Crystal; Space group; Case; Functional; DOS near EF (about ±0.4 eV) [states/eV per atom]
orthorhombic NbMoN₂; Pmma; V_{N}⁰ center (next to 2 Mo and 4 Nb), supercell of 32 atoms; HSE06 hybrid DFT; 0.343